Li2MnSnSe4 (I-4, no. 82) | r2SCAN meta-GGA | mass density: 4.09 g/cc | E_compound − E_competing phases: -7 meV per atom | cohesive energy per atom: 3.44 eV atom⁻¹; vs measured: Li2MnSnSe4 (orthorhombic): density = 4.126 g/cm³ (calculated from X-ray cell)
CaSnO3 (Pnma) | r2SCAN meta-GGA | mass density: 5.55 g/cc | E_compound − E_competing phases: -23 meV per atom | cohesive energy per atom: 5.25 eV atom⁻¹; vs measured: density = 5.572 g/cm³ (perovskite type, X-ray cell volume)
Na5P3O10·6H2O (P-1, no. 2) | r2SCAN+rVV10 | mass density: 2.16 g/cc | E_compound − E_competing phases: 13 meV per atom | cohesive energy per atom: 4.26 eV atom⁻¹; vs measured: density = 2.1 g/cm³ (triclinic, single crystal)
TmMn6Si6 (P6/mmm, no. 191) | r2SCAN meta-GGA | mass density: 6.42 g/cc | E_compound − E_competing phases: 28 meV per atom | DOS(EF): 0.21 per eV per atom
HgZn2Te3 (Cc, no. 9) | r2SCAN+rVV10 | mass density: 6.57 g/cc | E_compound − E_competing phases: 4 meV per atom | cohesive energy per atom: 2.34 eV atom⁻¹
Ti3V2O9 (C2/c, no. 15) | r2SCAN+U | mass density: 4.45 g/cc | E_compound − E_competing phases: 14 meV per atom; vs measured: density = 4.48 g/cm³ (schreyerite, calculated from X-ray cell)
HgCd2SeS2 (Cmc21, no. 36) | r2SCAN+rVV10 | mass density: 5.98 g/cc | E_compound − E_competing phases: 29 meV per atom | cohesive energy per atom: 2.62 eV atom⁻¹
InSnTe (R-3m, no. 166) | r2SCAN meta-GGA | mass density: 5.39 g/cc | E_compound − E_competing phases: 14 meV per atom | cohesive energy per atom: 2.95 eV atom⁻¹
RbCuO2 (Cmcm, no. 63) | r2SCAN+U+rVV10 | mass density: 3.98 g/cc | E_compound − E_competing phases: -13 meV per atom
MgBeSn2P4 (I-4, no. 82) | r2SCAN meta-GGA | mass density: 3.67 g/cc | cohesive energy per atom: 3.52 eV atom⁻¹
ZnAl2Te4 (I-4) | r2SCAN+rVV10 | mass density: 4.91 g/cc | E_compound − E_competing phases: -24 meV per atom | cohesive energy per atom: 3.29 eV atom⁻¹; vs measured: density = 4.91 g/cm³ (chalcopyrite type, experimental density)
Hf6RuSb2 (P-62m, no. 189) | r2SCAN meta-GGA | mass density: 12.45 g/cc | E_compound − E_competing phases: 15 meV per atom | cohesive energy per atom: 6.05 eV atom⁻¹ | DOS(EF): 0.64 per eV per atom
BaZn2(BO3)2 (P212121) | r2SCAN meta-GGA | mass density: 4.61 g/cc | E_compound − E_competing phases: 5 meV per atom | cohesive energy per atom: 5.56 eV atom⁻¹
Hf2N2S (Immm, no. 71) | r2SCAN meta-GGA | mass density: 8.36 g/cc | E_compound − E_competing phases: 44 meV per atom | cohesive energy per atom: 7.00 eV atom⁻¹
TmNi6Ge6 (Immm) | r2SCAN meta-GGA | mass density: 9.07 g/cc | E_compound − E_competing phases: 58 meV per atom | DOS(EF): 0.28 per eV per atom
Nb7Mo5 (P4/mmm, no. 123) | r2SCAN meta-GGA | mass density: 9.26 g/cc | E_compound − E_competing phases: 2 meV per atom | cohesive energy per atom: 6.19 eV atom⁻¹ | DOS(EF): 0.64 per eV per atom